DFT results

polar orthorhombic (Pca21) Hf0.5Zr0.5O2 with Cd on 9.38% of the cation sites and compensating vacancies on 4.69% of the O sites (stress-free, one quasi-random Zr15Hf14Cd3O61 cell) was studied in r2SCAN+rVV10 (remark: the polar phase is strongly distorted; a more distorted form of the stress-free polar phase is lower), where its average Bader charge per Cd atom equals 1.35 e, its average Bader charge per Hf atom equals 2.72 e, its average Bader charge per Zr atom equals 2.68 e and its average Bader charge per O atom equals -1.35 e.